Ir(cyclo[CH2CH2CHCHCH2CHCHCH]) adsorbed on Al/Ir-terminated IrAl(110) by rev-vdW-DF2 -> minimum adsorbate–surface Ir–Al distance 2.47 Å, shortest bond from adsorbate Ir to surface Ir 2.67 Å, length of the longest Ir-C bond within the adsorbed species 2.29 Å, r_max(C–C), adsorbate-internal bonds 1.53 Å